DFT results

Crystal	Space group	Functional	Largest local d moment surviving at long times in the paramagnet [Bohr magnetons]	Largest instantaneous d-shell magnetic moment [Bohr magnetons]
Fe₁₃Co₃	P4/mmm, tetragonal	PBEsol+DMFT	1.916	2.403